DFT results

According to MS0, P at the Se position (P_Se) (site 3 of 3) in GaIn6Se3Te4 [Cm] (on 1 of 9 sublattice sites) (remark: doubtful: it includes the strain energy of another functional's geometry) has a ΔE_sub of 0.8 eV.

According to HSE06 hybrid DFT, a neutral vacant In site (Va_In) (site 2 of 3) in AsGa4In3P6 [Cm] (supercell size: 28 atoms, reference: pure elements) (remark: doubtful: it includes the strain energy of another functional's geometry) has a defect formation enthalpy ΔHf of 5.2 eV.

According to MS0, Cd substituting for In in In2Al3P5 [C2] (1 in 6) (remark: doubtful: it includes the strain energy of another functional's geometry) has a ΔE_sub of 1.5 eV.

According to rSCAN, a neutral vacant Pd site (Va_Pd) in BiPdS [P213] (supercell size: 24 atoms) has a DOS within ~0.4 eV of EF of 0.335 states/eV per atom.

At the N12 level, a neutral Al self-interstitial (Al_i) in AlNi6Te2 [Cm] (supercell size: 36 atoms) (remark: doubtful: a label or description may not fit the structure that was computed) shows a DOS within ~0.4 eV of EF of 0.659 states/eV per atom.

At the SOGGA level, indium(I) selenide [C2/m] (remark: doubtful: it includes the strain energy of another functional's geometry) shows a formation enthalpy of -0.2 eV/atom.

At the r²SCAN+D3(BJ) level, RbLiGeF6 [P312] shows a volume of 15 Å³/atom.

At the HSE06 hybrid DFT level, C3Nb3Zr(11-20) [R3m] (film thickness 6.3 Å) (remark: doubtful: it includes the strain energy of another functional's geometry) shows an E_surf of 3.1 J/m².